- B3 Be2 O24 P7 in P-4: r²SCAN+rVV10 formation enthalpy -2.49 eV per atom
- Cl1 La1 in P63/mmc: r²SCAN+rVV10 formation enthalpy -1.96 eV per atom
- Ba1 C1 N2 in Immm: r²SCAN+rVV10 formation enthalpy -0.96 eV per atom [experimental value: Ba1 C1 N2 (phase not stated): formation enthalpy = -63.6 kcal/mol (298 K)]
- BaPbO2 in Fdd2: DFT (r2SCAN) formation enthalpy -2.00 eV per atom
- ThRu in Cmcm: rev-vdW-DF2 formation enthalpy -0.51 eV per atom [experimental value: formation enthalpy = -121.8 kJ/mol (orthorhombic, 298 K)]
- KSb2 in Fd-3m: DFT (r2SCAN) formation enthalpy -0.32 eV per atom
- CoBe in Pm-3m: DFT (r2SCAN) formation enthalpy -0.17 eV per atom
- ordered GaI0.5Br0.5 in P-1: r²SCAN+D4 formation enthalpy -0.51 eV per atom
- Ca1 Lu2 O4 in Pnma: DFT (r2SCAN) formation enthalpy -3.65 eV per atom
- CAs2O5 in P213: r²SCAN+rVV10 formation enthalpy -1.26 eV per atom
- F3 Pb1 Rb1 in R3c: r²SCAN+rVV10 formation enthalpy -2.71 eV per atom
- Ge1 In7 Ir1 O7 in R3m: DFT (r2SCAN) formation enthalpy -1.39 eV per atom